Simulation summary

Au3 Ga1 Ge4 Sr2 (P4̄m2) by r2SCAN -> electrons per atom (filled shells, Ge 4s) 1.6, band centre from the Fermi level (filled shells, Ge 4s) -8.53 eV, electrons per atom (filled shells, Ge 4p) 3.1, band centre from the Fermi level (filled shells, Ge 4p) -3.31 eV
KGaPaCl6 (P-31c) by r2SCAN+rVV10 shifted to the HSE06 gap -> onset of direct absorption at 1 per μm 4.86 eV, calculated onset above band gap 1.39 eV, onset of direct absorption at 10 per μm 5.72 eV, direct absorption at 589 nm 0.00 per μm, efficiency of an ideal solar cell 0.5 μm thick by direct absorption 0.1 %
Hg1 I4 K1 Na1 (P2₁/m) by r2SCAN+rVV10 -> mean Bader basin volume (K) 23.3 Å³, mean Bader basin volume (Na) 11.4 Å³, mean Bader basin volume (Hg) 26.7 Å³, mean Bader basin volume (I) 53.4 Å³
Br2 Cu2 O6 Pb1 Se2 (Cmcm) by HSE06 -> sizes of the largest moments within atomic spheres (Cu) 0.76 μB
Pt3 Rh2 Y1 (Cmmm) by r2SCAN -> unscreened plasma energy of free electrons 5.16 eV, least unscreened plasma energy over polarisations 4.54 eV, lowest plasmon 21.69 eV, plasmonic quality −ε1/ε2 at 633 nm 0.58, sunlight absorbed by an opaque piece 30 %, daylight through a 10 nm film 22 %
Ag1 Br1 H3 N1 (P2₁/m) by HSE06 -> calculated band gap 3.6 eV
Cu1 Hf3 Rh4 (Pmmm) by r2SCAN -> electrons per atom (filled shells, Hf 5d) 2.8, band centre from the Fermi level (filled shells, Hf 5d) -3.44 eV, electrons per atom (filled shells, Rh 4d) 8.3, band centre from the Fermi level (filled shells, Rh 4d) -3.22 eV, electrons per atom (filled shells, Cu 3d) 9.7, band centre from the Fermi level (filled shells, Cu 3d) -3.08 eV
LiBa5GaN3F5 (Pnma) by r2SCAN shifted to the HSE06 gap -> refractive index at 589 nm (along a) 2.34, refractive index at 589 nm (along b) 2.06, refractive index at 589 nm (along c) 2.33
Ir1 Ru4 Ti5 (P4/mmm) by r2SCAN -> site moments (Ir) 0.17 μB
As2 Ca2 Mn2 N1 (I4/mmm) by r2SCAN -> electrons per atom (filled shells, N 2p) 4.5, band centre from the Fermi level (filled shells, N 2p) -3.88 eV
C₃₈H₂₄Co₂N₆O₁₀ (P1̄) by r2SCAN+rVV10 -> hole mass (at 5° from [111]) 45 m_e
Mg1 Ni1 Np1 O6 (C2/c) by r2SCAN+U -> hole mass (along a) 3.1 m_e, hole mass (along b) 24 m_e
Bi1 O8 P1 Pb4 (P1̄) by r2SCAN+rVV10 -> elastic constant (C45) 1.2 GPa, elastic constant (C46) 2.4 GPa, elastic constant (C56) -1.5 GPa
Cu4 La3 Pd2 (C2/m) by r2SCAN -> width of hyperbolic range 0.00 eV, mean interband ε2 from 800 to 2500 nm 34
PbMo₆Se₈ Chevrel phase by HSE06 -> calculated band gap 0.0 eV; vs expt.: band gap 0 eV (Chevrel phase, a metal, no gap)
Au1 In1 La1 Mg2 (I4mm) by r2SCAN -> interband ε2 (3 eV) 7.5, interband ε2 (5 eV) 5.7
GaAs (P42/mnm) by r2SCAN+rVV10 -> mean Bader basin volume (Ga) 17.1 Å³, mean Bader basin volume (As) 30.4 Å³
Pd4SbTe (Cmc21) by r2SCAN -> reflectance (450 nm) 49 %, reflectance (550 nm) 55 %, reflectance (633 nm) 61 %, reflectance (650 nm) 60 %
Li2 Pd5 Sn1 (I4/mmm) by r2SCAN -> reflectance (450 nm) 53 %, reflectance (550 nm) 55 %, reflectance (633 nm) 55 %, reflectance (650 nm) 56 %
BaAg2SiTeS3 (Cm) by HSE06 -> calculated band gap 1.8 eV
Co1 Mn1 P2 (Pmc2₁) by r2SCAN -> electrons per atom (filled shells, Mn 3d) 6.0, band centre from the Fermi level (filled shells, Mn 3d) -2.74 eV, electrons per atom (filled shells, Co 3d) 8.0, band centre from the Fermi level (filled shells, Co 3d) -2.61 eV, electrons per atom (filled shells, P 3p) 3.6, band centre from the Fermi level (filled shells, P 3p) -5.22 eV
TaIrSi (P21/m) by r2SCAN -> interband ε2 (0.5 eV) 36, interband ε2 (0.75 eV) 24, interband ε2 (1 eV) 20, interband ε2 (1.25 eV) 22, interband ε2 (1.5 eV) 23, interband ε2 (2 eV) 25
Ac3 O8 Rb4 Tl1 (R3̄m) by r2SCAN -> formation energy -2.3 eV per atom
C2 Hf3 N2 Nb1 (R3̄m) by r2SCAN -> bulk modulus 272 GPa